First-principles data

Calculations on fluorite-type strontium chloride with LDA yield a longitudinal speed of sound in a polycrystal of 4.437 km/s, a transverse speed of sound in a polycrystal of 2.164 km/s and an elastic Debye temperature of 242.9 K. Experiment gives it a longitudinal speed of sound of 4.284 km/s (fluorite, single crystal, 298 K, isotropic Hill average from single-crystal elastic constants, Brillouin scattering), a transverse speed of sound of 2.173 km/s (fluorite, single crystal, 298 K, isotropic Hill average from single-crystal elastic constants, Brillouin scattering) and a Debye temperature of 224 K (fluorite, calorimetric, from low-temperature specific heat).

With PBEsol, we obtain for calcium hydride (Fm-3m, no. 225) (remark: doubtful) a longitudinal speed of sound in a polycrystal of 7.034 km/s, a transverse speed of sound in a polycrystal of 4.233 km/s and an elastic Debye temperature of 594.9 K.